Q: What does GGA-PBEsol give for the (11-20) surface of AlB2-type TiB₂ in P6/mmm, #191 (t_film = 7.5 Å)?
A: The DOS within ~0.2 eV of EF is 0.446 states/eV per atom.

Q: What does GGA-PBEsol give for the (110) surface of Ti4CN3 in P4/mmm (4.2 Å film)?
A: The DOS within ~0.2 eV of EF is 0.477 states/eV per atom.

Task: estimate the DFT-LDA result for the (100) surface of GaSb in I-4m2, #119 (t_film = 10.9 Å) (remark: doubtful).
Answer: DOS within ~0.2 eV of EF 0.362 states/eV per atom

Q: What does GGA-PBEsol give for a (001) surface slab of IrBa₂O₄ (roughly 13 angstroms thick, using the ordered phase's crystallographic axes)?
A: The DOS within ~0.2 eV of EF is 0.493 states/eV per atom.

Task: estimate the GGA-PBE result for the (110) surface of NbC in F-43m, #216 (t_film = 10.2 Å).
Answer: DOS within ~0.2 eV of EF 0.466 states/eV per atom

Q: What does DFT-LDA give for the (001) surface of Mg2Zn in C2/c (10.0 Å film)?
A: The DOS within ~0.2 eV of EF is 0.328 states/eV per atom.

Q: What does revPBE give for a (110) surface slab of NiRu (thickness ≈ 9 Å, indexed as {100} in the underlying cubic cell)?
A: The DOS within ~0.2 eV of EF is 1.601 states/eV per atom.

Q: What does GGA-PBE give for the (110) surface of fct PtCo (t_film = 5.6 Å)?
A: The DOS within ~0.2 eV of EF is 1.620 states/eV per atom, the spin polarisation in the vicinity of the Fermi level is -70.86 % and the largest single-site spin moment (m_max) is 2.042 μ_B.

Q: What does revPBE give for the (0001) surface of Ag in R-3m, #166 (t_film = 4.7 Å) (remark: doubtful)?
A: The DOS within ~0.2 eV of EF is 0.290 states/eV per atom.

Task: estimate the GGA-PBEsol result for a (010) surface slab of Pt₃Sc₂Si₂ (~13 Å thick, outermost Sc replaced by Y).
Answer: DOS within ~0.2 eV of EF 0.410 states/eV per atom

Q: What does r²SCAN give for the (100) surface of WMo5 in P2/m (8.1 Å film)?
A: The DOS within ~0.2 eV of EF is 0.735 states/eV per atom.

Task: estimate the DFT-LDA result for the (010) surface of NiFeB₂ in Pmc2₁, #26 (t_film = 11.7 Å) (remark: doubtful).
Answer: DOS within ~0.2 eV of EF 0.655 states/eV per atom

Q: What does PBE+D3(BJ) give for the (001) surface of SnZnSb₂ in P-4m2, #115 (t_film = 18.8 Å)?
A: The DOS within ~0.2 eV of EF is 0.276 states/eV per atom.

Q: What does GGA-PBE give for the (001) surface of Nb₂HfCN₂ in Immm, #71 (t_film = 14.1 Å)?
A: The DOS within ~0.2 eV of EF is 0.371 states/eV per atom.

Task: estimate the DFT-LDA result for the (11-20) surface of PdZn in R-3m (5.7 Å film).
Answer: DOS within ~0.2 eV of EF 0.459 states/eV per atom

Task: estimate the PBE+D3(BJ) result for a free-standing 2D crystal of ordered GaSb₀.₅As₀.₅ in P4mm, #99 (3 monolayers).
Answer: DOS within ~0.2 eV of EF 0.265 states/eV per atom

Q: What does DFT-LDA give for the (010) surface of PdNiSi2 in P21/m (8.4 Å film) (remark: doubtful)?
A: The DOS within ~0.2 eV of EF is 0.399 states/eV per atom.

Task: estimate the WC result for ZrOs in Pm-3m.
Answer: DOS within ~0.2 eV of EF 0.202 states/eV per atom and mean carrier speed at the Fermi energy 9.112 10⁵ m/s

Task: estimate the PBEsol+D3(BJ)+SOC result for the (11-20) surface of LiGeSi in R3m (7.7 Å film).
Answer: DOS within ~0.2 eV of EF 0.221 states/eV per atom

Q: What does DFT-LDA give for rutile VO2 in P42/mnm?
A: The DOS within ~0.2 eV of EF is 0.540 states/eV per atom, the spin polarisation in the vicinity of the Fermi level is 85.37 % and the largest single-site spin moment (m_max) is 1.110 μ_B.

Q: What does GGA-PBE give for the (10-10) surface of Mn3Ni6InGa2 in P-3m1 (10.8 Å film)?
A: The DOS within ~0.2 eV of EF is 0.701 states/eV per atom, the spin polarisation in the vicinity of the Fermi level is -30.12 % and the largest single-site spin moment (m_max) is 3.730 μ_B.

Q: What does GGA-PBEsol give for the (001) surface of Cu2Sb-type AlMnGe (t_film = 11.7 Å)?
A: The DOS within ~0.2 eV of EF is 0.518 states/eV per atom and the largest single-site spin moment (m_max) is 1.969 μ_B.

Q: What does GGA-PBEsol give for the (001) surface of CrB-type TaB (t_film = 7.9 Å)?
A: The DOS within ~0.2 eV of EF is 0.255 states/eV per atom.

Q: What does r²SCAN give for a (101) surface slab of AgTh₂ (~9 Å thick, outermost Ag replaced by Au)?
A: The DOS within ~0.2 eV of EF is 1.208 states/eV per atom.

Task: estimate the GGA-PBE result for the (110) surface of Cr₂Nb₂CN in P4mm, #99 (t_film = 4.3 Å) (remark: doubtful).
Answer: DOS within ~0.2 eV of EF 0.585 states/eV per atom

Q: What does GGA-PBE give for the (111) surface of L12 AuCu₃ (t_film = 11.0 Å) (remark: doubtful)?
A: The DOS within ~0.2 eV of EF is 0.388 states/eV per atom.

Task: estimate the GGA-PBE result for ordered W₀.₄Mo₀.₆ in C2/m, #12.
Answer: DOS within ~0.2 eV of EF 0.576 states/eV per atom

Q: What does PBE+D3(BJ) give for Sn₃CuO₄ in Pmm2, #25?
A: The DOS within ~0.2 eV of EF is 0.225 states/eV per atom.

Q: What does PBE+rVV10L give for a free-standing 2D crystal of HgSiCSe in R3m, #160 (3 monolayers)?
A: The DOS within ~0.2 eV of EF is 0.354 states/eV per atom.

Q: What does GGA-PBE give for the (111) surface of Sn₃Ce in Pm-3m, #221 (t_film = 8.2 Å)?
A: The DOS within ~0.2 eV of EF is 1.964 states/eV per atom.

Task: estimate the WC result for the (001) surface of Ga₄Ni₃ in C2/m, #12 (t_film = 9.3 Å).
Answer: DOS within ~0.2 eV of EF 0.542 states/eV per atom

Task: estimate the GGA-PBE result for the (11-20) surface of MoNbCN in P6₃mc, #186 (t_film = 4.4 Å).
Answer: DOS within ~0.2 eV of EF 0.744 states/eV per atom